DFT results

According to r²SCAN, ordered ScTiGe0.5Si0.5 (No. 99) has a plasma frequency of 2.24 eV, a rms Fermi velocity of 2.93 ×10⁵ m/s, a resistivity times mean free path of 30.8 ×10⁻¹⁶ Ω m², a lowest plasma frequency of 0.42 eV, a highest plasma frequency of 2.73 eV and a resistivity times mean free path along best axis of 20.9 ×10⁻¹⁶ Ω m².

At the r²SCAN level, Ca3Au2Ga7 (R-3m) shows a plasma frequency of 5.32 eV, a rms Fermi velocity of 7.56 ×10⁵ m/s, a resistivity times mean free path of 14.1 ×10⁻¹⁶ Ω m², a lowest plasma frequency of 4.29 eV, a highest plasma frequency of 5.77 eV and a resistivity times mean free path along best axis of 12.1 ×10⁻¹⁶ Ω m².

At the r²SCAN level, Mg8PtSi2 (No. 12) shows a plasma frequency of 3.37 eV, a rms Fermi velocity of 6.33 ×10⁵ m/s, a resistivity times mean free path of 28.9 ×10⁻¹⁶ Ω m², a lowest plasma frequency of 2.96 eV, a highest plasma frequency of 3.88 eV and a resistivity times mean free path along best axis of 22.8 ×10⁻¹⁶ Ω m².

According to r²SCAN, WFe2B4 (No. 71) has a plasma frequency of 3.65 eV, a rms Fermi velocity of 3.76 ×10⁵ m/s, a resistivity times mean free path of 14.6 ×10⁻¹⁶ Ω m², a lowest plasma frequency of 2.98 eV, a highest plasma frequency of 4.16 eV and a resistivity times mean free path along best axis of 10.6 ×10⁻¹⁶ Ω m².